Calculated properties

Task: estimate the MS-PBEl result for K2AuBr4 (P4/mmm).
Answer: E$_{form}$ -1.11 eV atom⁻¹

Task: estimate the HSE result for AuAg4 (I4/m) (at 10 GPa).
Answer: electronic density of states near the Fermi level (within about 0.2 eV) 0.204 states/eV per atom

Task: estimate the MACE-MPA-0 (machine-learned potential) result for trigonal Al5 Ga1 N5 P1 (P3m1, trigonal) (ε$_{biax}$ = +3% in the (0001) plane, all other strains zero).
Answer: E$_{strain}$ 23.63 meV/atom and avg. in-plane stress (+ = tension) 10.19 GPa

Q: What does MACE-MPA-0 (machine-learned potential) give for cubic C1 Hf3 N3 Zr1 (Pm$\bar{3}$m, cubic)?
A: The mean atomic volume is 11.9 Å³/atom.

Task: estimate the GGA-PBEsol result for ScZn3GaO6 (R3m).
Answer: Debye temperature derived from elastic moduli 475.1 K

Task: estimate the LDA result for rutile VO$_2$ (P4$_2$/mnm, tetragonal).
Answer: electronic density of states near the Fermi level (within about 0.2 eV) 0.534 states/eV per atom, spin polarization ratio near the Fermi energy 73.86 % and largest on-site spin moment 1.078 Bohr magnetons

Q: What does AM05 give for orthorhombic F7 Li1 Lu1 Y1 (Amm2, orthorhombic)?
A: The conduction-band effective mass is 0.67 m0.

Task: estimate the GGA-PBEsol result for rhombohedral Hf2 N2 Zr1 (R$\bar{3}$m, rhombohedral).
Answer: elastic stiffness c33 393.9 GPa, elastic stiffness c44 123.4 GPa, direction-averaged ω$_p$ 3.136 eV, ħω_p,ab 2.724 eV, c-axis Drude plasma frequency 3.830 eV and orientationally averaged ρλ figure of merit 21.21 10⁻¹⁶ Ω m²

Task: estimate the GAM result for rhombohedral Mo2 O6 Ti1 V1 (R3, rhombohedral) (remark: doubtful: it includes the strain energy of another functional's geometry).
Answer: E$_{form}$ -1.52 eV atom⁻¹

Task: estimate the r2SCAN+SOC result for tetragonal Ba1 Pt2 Y1 (P4/mmm, tetragonal).
Answer: E$_{form}$ -1.00 eV atom⁻¹

Q: What does r²SCAN give for Au5Ge (P-1)?
A: The electronic density of states near the Fermi level (within about 0.4 eV) is 0.316 states/eV per atom.

Q: What does r²SCAN give for tetragonal Au1 Cu3 (I4/mmm, tetragonal)?
A: The product of resistivity and electron mean free path in the ab plane is 8.469 10⁻¹⁶ Ω m² and the out-of-plane (c-axis) ρλ product is 7.428 10⁻¹⁶ Ω m².

Q: What does M06-SX give for orthorhombic H1 Rb1 S1 (Cmcm, orthorhombic) (external pressure of 1.5 GPa)?
A: The calculated direct gap E$_g$,dir is 4.398 eV.

Q: What does PET-MAD-S 1.6 (machine-learned potential) give for hexagonal Cu5 Si1 (P$\bar{6}$2m, hexagonal)?
A: The elastic stiffness c44 is 59.43 GPa, the Poisson's ratio ν$_H$ in the Hill approximation is 0.313, the longitudinal sound velocity v$_l$ (polycrystalline) is 5.267 km s⁻¹, the polycrystalline shear wave velocity is 2.750 km s⁻¹ and the Debye temperature derived from elastic moduli is 405.7 K.

Task: estimate the TASK result for monoclinic O6 P2 Sr1 (C2/m, monoclinic).
Answer: hole effective mass (harmonic mean over directions) 2.475 m0

Q: What does WC give for chalcopyrite CdSiSb$_2$?
A: The mean atomic volume is 29.6 Å³/atom.

Task: estimate the WC result for orthorhombic Co2 Cu2 La1 Ni1 (Cccm, orthorhombic).
Answer: electronic density of states near the Fermi level (within about 0.4 eV) 1.058 states/eV per atom, spin polarization ratio near the Fermi energy -57.66 % and largest on-site spin moment 1.279 Bohr magnetons

Q: What does rVV10 give for monoclinic Bi1 In2 Sb1 Te6 (Cm, monoclinic) (applied [100]–[010] shear of +6.75%)?
A: The E$_{strain}$ is 3.236 meV/atom and the shear stress σ$_s$ is 0.448 GPa.

Task: estimate the HSE result for orthorhombic Al1 Ga2 N1 Sb2 (Imm2, orthorhombic) (remark: without LO-TO splitting).
Answer: highest Γ-point phonon frequency 558 cm-1

Q: What does HSE give for rhombohedral Al1 F6 Ir1 (R$\bar{3}$, rhombohedral)?
A: The elastic stiffness c33 is 113.1 GPa, the elastic stiffness c44 is 73.52 GPa, the Poisson's ratio ν$_H$ in the Hill approximation is 0.129, the longitudinal sound velocity v$_l$ (polycrystalline) is 4.153 km s⁻¹, the polycrystalline shear wave velocity is 2.711 km s⁻¹ and the Debye temperature derived from elastic moduli is 388.6 K.

Q: What does PET-OMat-S+D3(BJ) (machine-learned potential) give for trigonal Be7 Pb1 S5 Se3 (P3m1, trigonal)?
A: The mean atomic volume is 16.7 Å³/atom.

Q: What does r2SCAN+rVV10 give for LuSi2TaO8 (I-4)?
A: The E$_{form}$ is -3.25 eV atom⁻¹.

Task: estimate the MGGAC result for orthorhombic Hf1 S4 Sr2 (Pbam, orthorhombic).
Answer: hole effective mass (harmonic mean over directions) 0.707 m0

Task: estimate the GGA-PBEsol result for monoclinic Au1 K1 Rb1 Sb1 (P2$_1$/m, monoclinic).
Answer: wavenumber of the lowest-lying optical phonon at the Brillouin zone centre (negative if imaginary) 29.57 cm-1